Relaxed structures from a DFT study of these cases:
- a regular Si-Si bond with added 2 H near the interface of SiO2 on relaxed Si0.25Ge0.75(001)
- a regular Si-Si bond near the interface of SiO2 on relaxed Si0.25Ge0.75(001)

They can include metastable forms and reference structures, such as a clean host or a free molecule. Learned potentials proposed many of the starting structures, and made any amorphous part.

A periodic cell (Ge70H6O72Si66, charge +1, net moment 1 μB), relaxed in r2SCAN:
214
Lattice="11.2212 0 0 0 11.2212 0 0.0683 0.5976 30.4881" pbc="T T T"
O 10.538 5.619 0.072
O 11.089 0.357 0.304
Ge 1.631 7.422 0.438
O 3.489 11.204 0.409
Ge 6.629 1.162 0.49
O 5.226 9.349 0.58
Si 10.065 10.377 0.784
Si 0.914 1.505 0.853
Si 9.625 4.521 0.861
Si 4.727 4.854 0.883
Si 6.432 6.49 0.897
Si 2.701 0.382 1.834
Ge 5.637 2.909 1.938
Ge 2.776 5.83 1.912
Si 5.689 8.441 1.872
Ge 0.063 8.654 1.936
Ge 8.297 0.161 2.002
Ge 10.983 3.057 2.129
Ge 8.24 5.775 2.23
Ge 4.11 1.611 3.341
Ge 1.522 10.031 3.324
Ge 1.372 4.404 3.379
Ge 4.144 7.29 3.365
Ge 9.788 7.286 3.382
Ge 6.985 9.854 3.364
Ge 9.631 1.594 3.509
Ge 6.962 4.237 3.566
Ge 5.527 0.114 4.72
Ge 11.193 0.151 4.743
Si 2.776 3.016 4.776
Ge 5.501 5.77 4.793
Ge 11.161 5.808 4.785
Si 2.789 8.646 4.816
Si 8.423 8.62 4.826
Si 8.366 2.953 4.977
Ge 1.379 1.6 6.141
Ge 7.005 7.181 6.15
Ge 6.932 1.517 6.207
Si 4.123 4.38 6.185
Si 9.789 4.386 6.206
Ge 1.369 7.235 6.166
Si 4.165 9.988 6.177
Si 9.798 9.991 6.175
Ge 2.789 0.172 7.566
Ge 5.531 2.982 7.575
Ge 11.194 2.997 7.573
Ge 2.758 5.788 7.571
Ge 8.398 5.773 7.588
Ge 5.58 8.609 7.55
Ge 11.17 8.615 7.594
Ge 8.408 11.363 7.582
Ge 4.152 1.593 9.028
Ge 9.791 1.585 8.999
Ge 6.997 4.347 9.002
Ge 1.386 4.37 9.013
Ge 4.17 7.207 8.983
Ge 9.767 7.204 9.026
Ge 1.399 9.985 9.017
Ge 7.002 9.968 9.007
Si 2.795 3.011 10.411
Si 8.424 2.98 10.39
Ge 5.56 5.768 10.388
Ge 11.169 5.753 10.415
Si 2.81 8.598 10.401
Si 8.38 8.603 10.408
Ge 5.593 11.392 10.415
Ge 11.198 11.39 10.427
Ge 1.421 1.623 11.807
Ge 7.043 1.611 11.802
Si 9.779 4.335 11.786
Si 4.17 4.378 11.78
Ge 1.412 7.167 11.771
Ge 6.982 7.194 11.78
Si 4.196 9.972 11.766
Si 9.763 9.972 11.751
Ge 8.383 5.734 13.145
Ge 11.143 8.558 13.098
Ge 11.206 3.019 13.226
Ge 5.62 3.068 13.174
Ge 2.794 5.728 13.218
Ge 5.548 8.584 13.199
Ge 2.87 11.402 13.159
Ge 8.448 11.379 13.197
Ge 1.361 9.973 14.425
Ge 4.308 1.616 14.591
Ge 9.816 1.61 14.646
Ge 9.799 7.092 14.553
Ge 7.05 9.929 14.586
Ge 1.42 4.347 14.735
Ge 6.972 4.474 14.694
Ge 4.118 7.193 14.65
Si 8.479 8.534 15.93
Si 2.643 8.61 15.914
Si 8.41 3.037 15.993
Ge 0.06 11.359 15.969
Ge 5.732 11.378 16.009
Si 2.858 2.884 16.062
Ge 11.215 5.825 16.129
Ge 5.554 5.936 16.165
Ge 3.748 10.377 17.045
Si 2.02 0.871 17.146
Si 10.289 9.506 17.098
Si 0.82 7.839 17.239
Si 7.215 1.554 17.341
Si 4.267 4.297 17.392
Ge 9.896 4.217 17.494
Si 7.059 7.401 17.46
H 10.922 3.173 17.961
O 8.44 0.9 18.26
O 7.764 6.301 18.422
Si 5.555 2.667 18.547
O 3.337 5.078 18.543
O 6.497 8.557 18.502
H 3.953 10.009 18.512
O 9.86 9.902 18.644
O 1.855 0.825 18.809
O 1.03 7.712 18.885
O 4.372 1.606 18.981
Si 8.906 5.514 19.25
Si 9.015 11.081 19.36
Si 2.943 1.589 19.737
O 0.93 5.23 19.677
Si 2.416 4.63 19.8
O 9.977 6.606 19.82
O 2.308 3.048 19.906
O 6.215 3.193 19.933
Si 0.362 6.718 19.972
Si 6.673 9.184 19.988
O 7.703 10.424 20.055
O 10.015 0.598 20.425
O 8.177 4.825 20.536
O 5.227 9.694 20.546
Si 6.728 4.27 20.999
O 7.207 8.058 21.048
O 5.623 5.449 21.081
O 3.219 0.976 21.193
O 3.016 5.134 21.205
O 4.004 7.516 21.372
O 0.765 7.204 21.46
Si 4.261 5.971 21.757
Si 4.46 9.003 21.803
Si 10.591 11.435 21.897
O 10.101 9.91 22.113
O 0.973 11.447 22.195
O 3.168 9.837 22.281
O 6.856 3.497 22.403
Si 2.582 11.35 22.396
Si 7 8.036 22.656
O 9.893 1.193 22.972
Si 0.593 6.911 23.032
O 5.595 8.811 22.979
O 6.966 6.51 23.187
O 11.134 5.467 23.292
O 4.264 5.774 23.372
O 8.203 8.727 23.453
Si 9.748 9.142 23.479
O 10.795 7.957 23.698
O 3.105 0.694 23.828
O 1.997 7.019 23.825
Si 6.613 3.059 23.927
O 5.212 2.286 24.133
O 9.841 3.462 24.198
Si 9.346 1.948 24.279
O 7.735 1.974 24.342
Si 10.234 4.965 24.534
Si 3.269 6.325 24.523
Si 7.302 5.929 24.66
O 9.898 10.104 24.734
O 6.701 4.427 24.819
O 8.911 5.865 24.803
Si 4.087 1.414 24.893
O 4.047 7.403 25.446
O 2.813 5.09 25.464
O 9.879 1.272 25.656
O 3.185 2.487 25.71
O 6.655 6.964 25.754
O 11.145 5.001 25.873
Si 10.35 10.983 25.964
O 4.736 11.612 25.99
O 0.74 10.941 26.159
Si 3.302 3.908 26.426
Si 5.317 7.62 26.423
O 5.381 9.184 26.845
O 4.787 4.236 26.995
Si 4.567 10.55 27.218
O 9.683 10.338 27.299
Si 10.839 4.824 27.436
O 2.981 10.223 27.352
Si 1.578 10.976 27.541
O 9.251 5.025 27.65
O 2.47 3.839 27.818
O 5.095 6.754 27.8
O 1.765 1.289 27.992
O 11.19 3.321 27.956
Si 5.311 5.207 28.15
O 0.501 5.936 28.24
Si 1.409 2.781 28.448
O 6.762 4.7 28.538
Si 10.368 9.756 28.636
O 10.38 8.125 28.725
O 0.709 10.199 28.67
O 5.023 11.136 28.68
Si 8.233 5.264 28.87
H 8.768 7.44 28.946
O 8.002 6.855 29.079
H 3.502 4.588 29.424
Si 0.193 7.021 29.416
O 4.385 4.981 29.584
H 7.37 2.318 29.731
O 9.534 10.332 29.884
O 1.592 2.914 30.039
O 8.767 4.443 30.166
Si 5.022 11.355 30.314
H 2.759 8.987 30.403

A periodic cell (Ge70H6O72Si66, charge +2), relaxed in r2SCAN:
214
Lattice="11.2212 0 0 0 11.2212 0 0.0683 0.5976 30.4881" pbc="T T T"
O 10.54 5.514 0.042
O 11.163 0.366 0.297
O 5.364 9.305 0.447
O 3.571 11.143 0.424
Ge 6.686 1.163 0.474
Ge 1.647 7.453 0.451
Si 0.998 1.506 0.834
Si 4.792 4.832 0.815
Si 6.669 6.432 0.821
Si 10.103 10.429 0.796
Si 9.671 4.463 0.935
Si 5.869 8.443 1.748
Si 2.775 0.373 1.826
Ge 5.696 2.909 1.93
Ge 2.866 5.852 1.878
Ge 0.1 8.688 1.942
Ge 8.364 0.216 2.022
Ge 11.079 3.03 2.153
Ge 8.341 5.75 2.339
Ge 4.173 1.606 3.335
Ge 4.318 7.267 3.286
Ge 7.072 9.859 3.332
Ge 1.594 10.034 3.316
Ge 1.467 4.412 3.366
Ge 9.882 7.308 3.418
Ge 9.718 1.594 3.542
Ge 7.01 4.201 3.6
Ge 5.6 0.108 4.703
Ge 0.051 0.136 4.761
Si 2.845 3.012 4.773
Ge 0.036 5.809 4.786
Ge 5.576 5.753 4.813
Si 2.917 8.635 4.752
Si 8.484 8.626 4.83
Si 8.445 2.948 4.998
Ge 1.443 1.605 6.143
Ge 1.483 7.237 6.137
Ge 7.003 1.503 6.207
Si 4.179 4.371 6.191
Si 9.864 4.396 6.207
Ge 7.072 7.184 6.154
Si 4.24 9.983 6.157
Si 9.863 9.988 6.181
Ge 5.638 8.606 7.549
Ge 2.851 0.164 7.553
Ge 0.032 2.995 7.575
Ge 5.594 2.972 7.57
Ge 2.823 5.781 7.576
Ge 8.465 5.775 7.588
Ge 0.034 8.607 7.573
Ge 8.47 11.355 7.59
Ge 4.209 1.583 9.02
Ge 9.847 1.585 9
Ge 7.056 4.344 8.995
Ge 1.44 4.368 9.014
Ge 4.228 7.205 8.983
Ge 9.839 7.203 9.014
Ge 1.458 9.983 9.01
Ge 7.057 9.963 9.007
Si 2.844 3 10.403
Si 8.472 2.975 10.388
Ge 11.217 5.745 10.413
Ge 5.613 5.761 10.384
Si 2.859 8.592 10.397
Si 8.438 8.595 10.397
Ge 0.028 11.385 10.422
Ge 5.641 11.384 10.413
Si 9.809 9.967 11.744
Ge 1.465 1.618 11.805
Ge 7.086 1.606 11.796
Si 9.821 4.333 11.784
Si 4.214 4.372 11.77
Ge 1.454 7.163 11.764
Ge 7.033 7.189 11.773
Si 4.239 9.967 11.762
Ge 8.422 5.728 13.146
Ge 11.18 8.548 13.091
Ge 11.241 3.013 13.222
Ge 5.657 3.06 13.163
Ge 2.827 5.719 13.207
Ge 5.588 8.576 13.192
Ge 2.907 11.392 13.156
Ge 8.486 11.37 13.188
Ge 1.389 9.963 14.418
Ge 4.34 1.613 14.58
Ge 9.842 1.605 14.638
Ge 9.833 7.09 14.554
Ge 4.142 7.188 14.636
Ge 7.085 9.924 14.58
Ge 1.448 4.346 14.73
Ge 6.998 4.467 14.684
Si 8.505 8.527 15.931
Si 2.665 8.599 15.911
Si 2.882 2.874 16.047
Si 8.428 3.027 15.984
Ge 0.079 11.348 15.953
Ge 5.755 11.371 15.995
Ge 11.24 5.819 16.134
Ge 5.565 5.921 16.145
Ge 3.771 10.371 17.026
Si 2.038 0.858 17.121
Si 10.307 9.51 17.107
Si 0.838 7.838 17.248
Si 7.216 1.555 17.333
Si 4.269 4.296 17.385
Si 7.059 7.387 17.434
Ge 9.906 4.208 17.489
H 10.926 3.162 17.963
O 8.427 0.898 18.263
O 7.743 6.278 18.399
Si 5.551 2.664 18.543
O 3.314 5.08 18.515
O 6.484 8.545 18.465
H 3.974 10.012 18.494
O 9.882 9.927 18.647
O 1.86 0.797 18.781
O 1.033 7.71 18.897
O 4.369 1.602 18.975
Si 8.89 5.505 19.233
Si 9.001 11.08 19.362
Si 2.929 1.582 19.712
O 0.902 5.222 19.654
O 2.277 3.037 19.847
Si 2.389 4.619 19.764
O 9.954 6.612 19.784
O 6.218 3.175 19.932
Si 0.337 6.709 19.961
Si 6.647 9.166 19.954
O 7.693 10.392 20.034
O 9.962 0.615 20.451
O 8.162 4.831 20.528
O 5.2 9.685 20.505
Si 6.713 4.271 20.986
O 7.153 8.024 21.014
O 5.593 5.438 21.055
O 3.183 0.987 21.18
O 2.989 5.103 21.178
O 3.954 7.502 21.296
O 0.696 7.163 21.469
Si 4.223 5.966 21.709
Si 4.408 8.987 21.741
Si 10.547 11.452 21.918
O 10.044 9.932 22.136
O 3.115 9.821 22.215
O 0.932 11.447 22.184
O 6.84 3.515 22.402
Si 2.541 11.335 22.36
Si 6.931 8.009 22.617
O 5.523 8.779 22.936
O 9.881 1.212 23.018
Si 0.507 6.894 23.04
O 6.898 6.49 23.172
O 11.034 5.462 23.343
O 4.22 5.807 23.331
O 8.131 8.698 23.413
Si 9.666 9.134 23.472
O 10.729 7.963 23.7
O 3.074 0.649 23.803
O 1.916 6.986 23.824
Si 6.56 3.057 23.911
O 5.156 2.28 24.092
Si 9.296 1.939 24.326
O 7.684 1.983 24.349
O 9.808 3.45 24.328
Si 3.201 6.295 24.483
Si 10.14 4.98 24.593
Si 7.2 5.923 24.653
O 6.601 4.42 24.821
O 8.802 5.856 24.846
O 9.74 10.07 24.755
Si 4.059 1.375 24.852
O 2.785 5.012 25.382
O 3.933 7.365 25.458
O 9.784 1.228 25.707
O 3.15 2.407 25.72
O 6.546 6.961 25.747
O 4.742 11.577 25.934
O 11.009 5.097 25.96
Si 10.236 10.927 25.978
O 0.63 10.851 26.14
Si 3.235 3.853 26.382
Si 5.204 7.607 26.412
O 5.245 9.159 26.869
O 4.716 4.176 27
Si 4.513 10.584 27.2
O 9.582 10.276 27.323
O 2.913 10.39 27.39
Si 10.777 5.047 27.535
Si 1.441 11.004 27.528
O 2.338 3.836 27.73
O 5.019 6.727 27.8
O 1.403 1.345 27.937
O 9.223 5.443 27.892
O 11.045 3.558 28.144
Si 5.246 5.178 28.112
O 0.535 6.157 28.214
Si 1.259 2.855 28.44
O 6.736 4.774 28.531
O 5.045 11.177 28.636
Si 10.271 9.763 28.682
O 0.631 10.143 28.653
O 10.187 8.148 28.955
Si 8.151 5.296 29.058
H 3.487 4.523 29.47
Si 0.144 7.091 29.489
H 8.465 7.526 29.518
O 4.379 4.913 29.573
O 7.733 6.874 29.649
H 7.423 2.301 29.702
O 9.485 10.448 29.909
O 1.641 2.923 30.008
O 8.678 4.424 30.296
H 2.737 9.018 30.349
Si 5.091 11.35 30.27

A periodic cell (Ge70H6O72Si66), relaxed in r2SCAN:
214
Lattice="11.2212 0 0 0 11.2212 0 0.0683 0.5976 30.4881" pbc="T T T"
O 10.436 5.808 0.18
O 11.075 0.363 0.312
O 3.45 0.033 0.402
Ge 1.631 7.373 0.423
Ge 6.609 1.167 0.515
Si 6.484 6.588 0.61
O 5.136 9.387 0.683
Si 10.065 10.364 0.785
Si 0.886 1.523 0.866
Si 9.549 4.616 0.867
Si 4.808 4.97 0.934
Si 2.677 0.4 1.845
Ge 5.62 2.945 1.935
Ge 2.78 5.815 1.924
Si 5.682 8.359 1.859
Ge 0.061 8.632 1.925
Ge 8.28 0.136 2.003
Ge 10.935 3.105 2.093
Ge 8.104 5.828 2.2
Ge 4.105 1.626 3.338
Ge 1.506 10.024 3.32
Ge 1.348 4.405 3.373
Ge 4.115 7.304 3.376
Ge 9.746 7.264 3.352
Ge 6.959 9.814 3.352
Ge 9.611 1.607 3.484
Ge 6.948 4.248 3.571
Ge 5.515 0.102 4.702
Ge 11.171 0.156 4.725
Si 2.756 3.018 4.773
Ge 5.468 5.77 4.785
Ge 11.129 5.806 4.772
Si 2.764 8.647 4.826
Si 8.416 8.616 4.818
Si 8.347 2.953 4.971
Ge 1.363 1.596 6.135
Ge 6.987 7.176 6.138
Ge 6.915 1.51 6.197
Si 4.103 4.382 6.186
Si 9.772 4.382 6.203
Ge 1.337 7.235 6.161
Si 4.148 9.991 6.175
Si 9.782 9.992 6.167
Ge 5.566 8.607 7.543
Ge 2.776 0.174 7.565
Ge 5.515 2.979 7.567
Ge 11.181 2.994 7.569
Ge 2.735 5.79 7.567
Ge 8.379 5.772 7.583
Ge 11.149 8.617 7.593
Ge 8.391 11.36 7.577
Ge 4.138 1.595 9.028
Ge 9.777 1.582 8.995
Ge 6.982 4.344 8.999
Ge 1.372 4.368 9.013
Ge 4.155 7.207 8.978
Ge 9.746 7.204 9.023
Ge 1.386 9.982 9.014
Ge 6.989 9.964 9.004
Si 2.784 3.013 10.414
Si 8.411 2.979 10.389
Ge 5.545 5.767 10.386
Ge 11.154 5.754 10.413
Si 2.799 8.598 10.401
Si 8.364 8.601 10.411
Ge 5.58 11.391 10.414
Ge 11.185 11.389 10.425
Ge 1.41 1.621 11.806
Ge 7.032 1.609 11.803
Si 9.768 4.335 11.786
Si 4.16 4.379 11.784
Ge 1.4 7.166 11.771
Ge 6.967 7.192 11.781
Si 4.186 9.972 11.768
Si 9.752 9.971 11.752
Ge 8.373 5.734 13.146
Ge 11.135 8.56 13.102
Ge 11.197 3.019 13.226
Ge 5.611 3.069 13.178
Ge 2.785 5.731 13.223
Ge 5.538 8.585 13.203
Ge 2.861 11.402 13.161
Ge 8.439 11.378 13.2
Ge 1.355 9.973 14.431
Ge 4.301 1.616 14.596
Ge 9.81 1.608 14.649
Ge 9.79 7.092 14.555
Ge 7.042 9.928 14.592
Ge 1.412 4.346 14.736
Ge 6.964 4.475 14.698
Ge 4.111 7.194 14.658
Si 8.473 8.534 15.937
Si 2.638 8.611 15.924
Si 8.405 3.038 15.995
Ge 0.058 11.361 15.978
Ge 5.728 11.38 16.019
Si 2.851 2.886 16.068
Ge 11.209 5.827 16.132
Ge 5.552 5.941 16.174
Si 10.287 9.504 17.101
Ge 3.743 10.378 17.056
Si 2.018 0.875 17.16
Si 0.815 7.837 17.248
Si 7.219 1.556 17.349
Si 4.266 4.297 17.393
Ge 9.893 4.217 17.495
Si 7.061 7.406 17.477
H 10.92 3.174 17.964
O 8.452 0.907 18.265
O 7.766 6.303 18.437
Si 5.556 2.67 18.55
O 6.513 8.562 18.53
H 3.948 10.008 18.525
O 3.347 5.077 18.556
O 9.857 9.897 18.649
O 1.858 0.836 18.825
O 1.027 7.707 18.895
O 4.378 1.605 18.986
Si 8.908 5.507 19.257
Si 9.03 11.088 19.363
O 0.943 5.224 19.693
Si 2.955 1.59 19.752
Si 2.433 4.634 19.818
O 9.982 6.593 19.833
O 2.33 3.052 19.936
O 6.195 3.216 19.938
Si 0.367 6.71 19.985
Si 6.695 9.197 20.012
O 7.716 10.445 20.068
O 10.045 0.597 20.419
O 8.182 4.814 20.543
O 5.25 9.706 20.574
Si 6.727 4.278 21.01
O 5.641 5.475 21.098
O 7.246 8.083 21.075
O 3.238 0.974 21.205
O 3.035 5.15 21.218
O 4.016 7.534 21.383
O 0.767 7.193 21.474
Si 4.277 5.991 21.774
Si 4.484 9.013 21.83
Si 10.612 11.437 21.897
O 10.123 9.911 22.113
O 0.993 11.452 22.206
O 3.197 9.85 22.314
O 6.84 3.494 22.407
Si 2.602 11.362 22.42
Si 7.039 8.053 22.684
O 9.899 1.198 22.956
O 5.619 8.806 23.001
Si 0.612 6.916 23.052
O 7.037 6.52 23.194
O 11.182 5.469 23.347
O 4.284 5.799 23.387
O 8.224 8.775 23.488
Si 9.779 9.164 23.495
O 10.799 7.955 23.701
O 3.117 0.717 23.848
O 2.025 7.06 23.824
Si 6.622 3.064 23.939
O 9.813 3.48 24.14
O 5.221 2.3 24.164
O 7.739 1.964 24.329
Si 9.35 1.959 24.26
Si 3.288 6.362 24.538
Si 10.255 4.95 24.565
Si 7.342 5.938 24.679
O 9.995 10.134 24.733
O 6.738 4.435 24.82
O 8.952 5.878 24.845
Si 4.087 1.441 24.928
O 4.07 7.442 25.448
O 2.808 5.135 25.473
O 9.901 1.302 25.636
O 3.179 2.535 25.706
O 6.667 6.98 25.737
O 11.156 4.889 25.908
Si 10.405 11.03 25.972
O 4.72 11.642 26.034
O 0.791 11.032 26.187
Si 3.291 3.951 26.441
Si 5.345 7.638 26.431
O 5.431 9.207 26.834
O 4.768 4.28 27.012
Si 4.583 10.543 27.243
O 3.006 10.155 27.334
O 9.732 10.372 27.292
Si 10.765 4.588 27.442
O 9.155 4.557 27.529
Si 1.647 10.979 27.563
O 2.447 3.871 27.823
O 5.098 6.778 27.797
O 11.241 3.107 27.913
O 1.974 1.262 28.038
Si 5.287 5.237 28.195
O 0.246 5.744 28.356
Si 1.486 2.728 28.464
O 8.167 6.766 28.528
H 8.954 7.326 28.456
O 6.721 4.676 28.567
O 10.473 8.131 28.618
Si 10.414 9.762 28.624
Si 8.243 5.173 28.715
O 0.742 10.244 28.683
O 5.007 11.111 28.717
Si 0.138 6.977 29.426
H 3.487 4.637 29.506
O 4.369 5.037 29.619
H 7.361 2.315 29.755
O 9.567 10.298 29.877
O 1.604 2.909 30.052
O 8.817 4.533 30.092
H 2.761 8.923 30.359
Si 4.991 11.359 30.356

A periodic cell (Ge70H6O72Si66, charge +2), relaxed in HSE06:
214
Lattice="11.2212 0 0 0 11.2212 0 0.0683 0.5976 30.4881" pbc="T T T"
O 10.525 5.519 0.05
O 11.164 0.355 0.313
O 5.38 9.289 0.442
O 3.588 11.121 0.444
Ge 6.693 1.153 0.472
Ge 1.643 7.447 0.459
Si 1.002 1.495 0.83
Si 4.798 4.83 0.829
Si 6.683 6.424 0.843
Si 10.107 10.42 0.806
Si 9.671 4.461 0.945
Si 2.779 0.368 1.827
Si 5.871 8.438 1.752
Ge 5.702 2.897 1.931
Ge 2.868 5.854 1.889
Ge 8.366 0.212 2.026
Ge 0.105 8.684 1.953
Ge 11.09 3.025 2.154
Ge 8.353 5.743 2.362
Ge 4.171 1.606 3.339
Ge 4.315 7.272 3.292
Ge 7.075 9.856 3.337
Ge 1.596 10.037 3.323
Ge 1.471 4.41 3.373
Ge 9.887 7.311 3.432
Ge 9.718 1.596 3.543
Ge 7.006 4.193 3.604
Ge 5.599 0.106 4.702
Ge 0.051 0.138 4.762
Si 2.847 3.012 4.778
Ge 0.039 5.806 4.793
Ge 5.575 5.754 4.81
Si 2.92 8.637 4.757
Si 8.485 8.626 4.838
Si 8.445 2.947 5.002
Ge 1.444 1.604 6.146
Ge 1.486 7.238 6.14
Ge 7.003 1.5 6.208
Si 4.181 4.372 6.191
Si 9.864 4.395 6.208
Ge 7.073 7.182 6.155
Si 4.241 9.985 6.161
Si 9.865 9.989 6.183
Ge 5.638 8.606 7.548
Ge 2.853 0.164 7.554
Ge 0.032 2.995 7.575
Ge 5.596 2.973 7.569
Ge 2.826 5.781 7.578
Ge 8.466 5.774 7.589
Ge 0.035 8.607 7.573
Ge 8.472 11.354 7.591
Ge 4.209 1.586 9.021
Ge 9.848 1.586 9.001
Ge 7.057 4.344 8.996
Ge 1.441 4.369 9.014
Ge 4.229 7.207 8.985
Ge 9.839 7.205 9.015
Ge 1.46 9.984 9.011
Ge 7.058 9.962 9.007
Si 2.845 3.002 10.404
Si 8.474 2.977 10.387
Ge 11.219 5.747 10.412
Ge 5.615 5.763 10.383
Si 2.86 8.594 10.397
Si 8.438 8.596 10.398
Ge 0.03 11.387 10.422
Ge 5.643 11.385 10.411
Si 9.809 9.969 11.74
Ge 1.466 1.62 11.806
Ge 7.087 1.608 11.793
Si 9.821 4.335 11.78
Si 4.214 4.375 11.767
Ge 1.456 7.165 11.762
Ge 7.032 7.191 11.775
Si 4.24 9.969 11.759
Ge 8.423 5.729 13.143
Ge 11.18 8.551 13.087
Ge 11.241 3.018 13.219
Ge 5.658 3.063 13.157
Ge 2.83 5.722 13.204
Ge 5.586 8.58 13.192
Ge 2.91 11.392 13.154
Ge 8.488 11.371 13.182
Ge 1.391 9.963 14.416
Ge 4.341 1.615 14.575
Ge 9.84 1.608 14.633
Ge 9.832 7.096 14.55
Ge 4.139 7.194 14.639
Ge 7.087 9.928 14.576
Ge 1.447 4.352 14.726
Ge 6.999 4.467 14.68
Si 8.505 8.533 15.927
Si 2.658 8.602 15.915
Ge 0.083 11.354 15.941
Si 2.882 2.879 16.033
Si 8.429 3.027 15.981
Ge 5.756 11.377 15.988
Ge 11.236 5.825 16.127
Ge 5.569 5.922 16.139
Ge 3.769 10.38 17.019
Si 2.042 0.869 17.107
Si 10.308 9.521 17.097
Si 0.827 7.843 17.248
Si 7.213 1.562 17.332
Si 4.267 4.295 17.371
Si 7.066 7.385 17.428
Ge 9.914 4.204 17.48
H 10.935 3.157 17.951
O 8.411 0.913 18.278
O 7.764 6.277 18.378
Si 5.54 2.666 18.53
O 3.316 5.077 18.499
O 6.488 8.533 18.465
H 3.973 10.022 18.488
O 9.88 9.951 18.63
O 1.854 0.822 18.764
O 1.01 7.708 18.896
O 4.36 1.602 18.951
Si 8.891 5.493 19.223
Si 8.996 11.087 19.361
O 0.91 5.221 19.64
Si 2.928 1.589 19.699
Si 2.397 4.626 19.752
O 9.952 6.587 19.796
O 2.292 3.047 19.852
O 6.185 3.181 19.924
Si 6.648 9.162 19.947
Si 0.332 6.698 19.959
O 7.695 10.383 20.025
O 9.954 0.612 20.458
O 8.148 4.812 20.503
O 5.2 9.684 20.488
Si 6.704 4.261 20.978
O 7.147 8.031 21.016
O 5.595 5.432 21.079
O 3.184 0.99 21.163
O 2.995 5.124 21.158
O 3.972 7.511 21.311
O 0.692 7.142 21.47
Si 4.224 5.972 21.715
Si 4.416 9.002 21.735
Si 10.554 11.46 21.92
O 3.122 9.835 22.203
O 10.068 9.941 22.152
O 0.94 11.464 22.174
Si 2.546 11.347 22.348
O 6.849 3.494 22.385
Si 6.929 8.033 22.616
O 5.531 8.817 22.929
O 9.892 1.216 23.023
Si 0.497 6.883 23.04
O 6.884 6.52 23.183
O 4.194 5.804 23.332
O 11.025 5.455 23.35
O 8.133 8.72 23.4
Si 9.67 9.135 23.473
O 10.713 7.949 23.688
O 3.079 0.658 23.791
O 1.897 6.982 23.836
Si 6.566 3.05 23.896
O 5.18 2.248 24.078
Si 9.311 1.937 24.333
O 7.703 2.002 24.349
O 9.848 3.436 24.359
Si 3.188 6.298 24.488
Si 10.136 4.976 24.602
Si 7.183 5.921 24.646
Si 4.068 1.373 24.842
O 6.577 4.421 24.792
O 8.782 5.828 24.837
O 9.743 10.044 24.772
O 2.785 5.023 25.403
O 3.929 7.369 25.453
O 9.778 1.207 25.709
O 3.177 2.424 25.7
O 6.536 6.949 25.752
O 4.727 11.573 25.936
O 10.989 5.129 25.971
Si 10.232 10.911 25.987
O 0.624 10.836 26.146
Si 3.243 3.856 26.386
Si 5.197 7.607 26.409
O 5.239 9.158 26.863
O 4.716 4.185 27.017
Si 4.507 10.579 27.201
O 9.578 10.271 27.335
O 2.908 10.385 27.396
Si 10.773 5.051 27.543
Si 1.437 10.995 27.528
O 2.345 3.817 27.73
O 5.014 6.734 27.8
O 1.397 1.337 27.925
O 9.222 5.441 27.917
O 11.05 3.556 28.126
Si 5.247 5.191 28.121
O 0.531 6.152 28.23
Si 1.257 2.845 28.429
O 6.734 4.788 28.542
O 5.041 11.165 28.638
Si 10.271 9.759 28.689
O 0.629 10.139 28.656
O 10.184 8.146 28.961
Si 8.148 5.298 29.078
H 3.499 4.538 29.48
Si 0.135 7.089 29.498
H 8.453 7.528 29.534
O 4.384 4.935 29.585
H 7.425 2.298 29.699
O 7.729 6.874 29.68
O 9.492 10.441 29.918
O 1.627 2.907 29.997
O 8.669 4.425 30.314
H 2.731 9.007 30.344
Si 5.098 11.333 30.271
